Computed values

| Crystal | Case | Method | Fe–Mg distance (3rd to 4th nearest Mg atoms) [angstrom] | Radial force constant per pair for the 3rd to 4th shortest Fe–Mg distances [eV/Å²] |
|---|---|---|---|---|
| MgO | Fe_i center, defect charge +2, spin magnetic moment 4 μ_B | DFT-PBEsol | 2.39 | 6.7 |